DFT results

compound & system & method & remark & principal ¹⁷O hyperfine value (smallest in size) [MHz] & principal ¹⁷O hyperfine value (middle in size) [MHz] & principal ¹⁷O hyperfine value (largest in size) [MHz] & core-polarization part of the isotropic ¹⁷O hyperfine coupling [MHz] \\
\hline
α-quartz SiO2 & nearest-neighbor C_Si–H_i pair, charge 0, spin 1/2, about C1 symmetry, nucleus: O with 1 C at 1.33 Å and 1 Si at 1.60 Å, 1.33 Å from the atom with the most spin & hybrid DFT (HSE06) & this charge is never the stable one & -42.4 & -43.3 & -88.9 & 10.3 \\
monoclinic HfO2 & nearest-neighbor N_O–N_O pair, charge +1, spin 1/2, on the O site with 3 Hf at a mean 2.08 Å and the O site with 3 Hf at a mean 2.08 Å, about C1 symmetry, nucleus: O with 3 Hf at 2.05 to 2.11 Å, 2.72 Å from the atom with the most spin & hybrid DFT (HSE06) & - & -3.32 & -3.36 & -13.3 & 2.53 \\